{"compound": "surface reaction CH3CH2OH(ads) → CH2CH2OH(ads) + H(ads) on Cp-covered Ru(0001) (1.9 Cp nm⁻²)", "system": "lateral cell area: 1.59 nm²", "method": "harmonic transition-state theory on r2SCAN+rVV10//rev-vdW-DF2", "remark": "the same calculation in rev-vdW-DF2 missed its lab check on clean surfaces' barriers; any barrier to entering the layer is left out", "log10(reaction probability per collision from the gas) at 300 °C, site blocking by the layer ignored": -2.4}
{"compound": "reaction MoO2(acac)2* → MoO(acac)2* + O* on Mo(110) precovered with 9.1 NH per nm²", "system": "1.75 nm² cell, acac: acetylacetonate", "method": "harmonic transition-state theory on rev-vdW-DF2", "remark": "this method missed its lab check on clean surfaces' barriers; the layer has a lower arrangement that the search missed; the barrier may be too high, as the path starts above the reactants' lowest state; the layer rearranges into a higher form than its reference, and a lower one may exist; any barrier to entering the layer is left out; may be too fast, as any rise to the separated fragments isn't counted", "log10(reaction probability per collision from the gas) at 300 °C, site blocking by the layer ignored": 0.0}
{"compound": "the reaction Rh(EtCp)(cod)* → Rh(cod)* + (EtCp)* on Rh(111) precovered with 5.7 NH per nm²", "system": "1.57 nm² cell, cod: 1,5-cyclooctadiene", "method": "harmonic transition-state theory on RPBE//rev-vdW-DF2", "remark": "any barrier to entering the layer is left out; the saddle is mainly another motion than the bond's breaking; may be too fast, as any rise to the separated fragments isn't counted", "log10(reaction probability per collision from the gas) at 300 °C, site blocking by the layer ignored": -27.1}